Calculated properties

We ran r2SCAN on the (001) facet of SnGe3 (C2/m, #12) (21.5 Å thick hydrogen-passivated film) and found that its work function is 4.08 eV.